Calculated properties

compound  space group  method  result
Rb3InBi2  No. 72  r2SCAN+rVV10 shifted to the HSE06 gap  long-wavelength index of refraction 3.03; clamped-ion dielectric permittivity ε(∞) 9.21; n(589 nm) 3.14; Δn(λ → ∞) 0.183; optical birefringence at 589 nm 0.686; direct-transition absorption onset at α = 1 × 10⁴ cm⁻¹ 0.79 eV
Sr2AuO2Cl  No. 166  r2SCAN shifted to the HSE06 gap  long-wavelength index of refraction 1.90; clamped-ion dielectric permittivity ε(∞) 3.60; n(589 nm) 1.95; Δn(λ → ∞) 0.005; optical birefringence at 589 nm 0.002; Vd 23
Pb4ScTa3O13  R3m  r2SCAN shifted to the HSE06 gap  long-wavelength index of refraction 2.32; clamped-ion dielectric permittivity ε(∞) 5.37; n(589 nm) 2.41; Δn(λ → ∞) 0.055; optical birefringence at 589 nm 0.062; Vd 18
Ba3Al2As4  No. 62  r2SCAN+rVV10 shifted to the HSE06 gap  long-wavelength index of refraction 2.92; clamped-ion dielectric permittivity ε(∞) 8.53; n(589 nm) 3.43; Δn(λ → ∞) 0.092; optical birefringence at 589 nm 0.093; direct-transition absorption onset at α = 1 × 10⁴ cm⁻¹ 1.92 eV